Calculated properties

CsCrSe3 (P-1) by r2SCAN+rVV10 → m_e* 3.80 m_0
tetragonal Ag₂BeSnSe₄ (I4̄) by r2SCAN+rVV10 → centroid of the occupied Se 4p PDOS (E_VBM = 0) -2.94 eV
orthorhombic Zr₄PtC₂ (Cmcm) by r2SCAN meta-GGA → L* 72, CIE a* 1, CIELAB yellow-blue coordinate b* 9, C*_ab 9
tetragonal K₄FeSe₄ (P4₂/nmc) by r2SCAN+rVV10 → plasma energy 0.60 eV, r.m.s. Fermi speed 1.07 ×10⁵ m/s, ρ·λ 158 ×10⁻¹⁶ Ω m², ω_p,min 0.45 eV, largest principal value of ω_p 0.66 eV, ρ_0λ along the best axis 135 ×10⁻¹⁶ Ω m²